Formula; System; Functional; Bond length from Sb to the ligand's alcohol O [Å]; Shortest bond length from Sb to the ligand's carboxyl O [Å]; Longest bond length from Sb to the ligand's carboxyl O [Å]; Shortest bond length from Sb to hydroxide [Å]; Longest bond length from Sb to hydroxide [Å]
monoanion [Sb(C6H5O7)(OH)3]⁻ in water solution; "octahedral, singlet, ligand bound by 1 alcohol O and 2 carboxyl O, protonated at carboxyl O; ligand, in any protonation state: citrate"; B3LYP-D4/C-PCM with no outer waters; 2.000; 2.093; 2.127; 1.975; 1.982